Calculated properties

[DFT-r2SCAN] Al2RuMo5 (P-4m2, tetragonal), substitutional Zn impurity at the Al site, 1 of 8 replaced: a = 4.910 Å, unit-cell edge length c = 4.937 Å, ⟨d⟩ from the doped site to its 12 NNs = 2.746 Å, change in average atomic volume = -0.228 %
[DFT-PBEsol] L12 Ni3Pt: a = 3.599 Å [observed: a = 3.65 Å (L1_2)]
[DFT-r2SCAN] IrPt2CuAl8 (C222): a = 5.247 Å, b-axis lattice constant = 8.385 Å, unit-cell edge length c = 8.547 Å
[DFT-r2SCAN] L12 TiAl3 (Pm-3m), Cu substituting for Ti, 1 in 8: a = 3.952 Å, ⟨d⟩ from the doped site to its 12 NNs = 2.763 Å, change in average atomic volume = -0.338 %